Computed values

DFT (LDA) gives CaF2 (space group Fm-3m) an ε(0) of 7.1. In the lab, it shows a static permittivity of 6.8 (at 100 kHz).
DFT-PBEsol gives Rb2AuBr (space group #166) an ε(0) of 5.9.